Calculated properties

## V3Ta2C4 (space group C2/m, #12), dilute limit of Cl doping
r2SCAN results
solution energy of Cl on the C site: 1.24 eV
heat of solution of chlorine on the carbon sublattice at the solubility limit: 3.55 eV
change in supercell volume on replacing one carbon atom with chlorine: 9.9 Å3

## TaTiC2 (space group P4/mmm, #123), dilute limit of Cl doping
r2SCAN results
solution energy of Cl on the C site: 0.41 eV
heat of solution of chlorine on the carbon sublattice at the solubility limit: 2.70 eV
change in supercell volume on replacing one carbon atom with chlorine: 10.7 Å3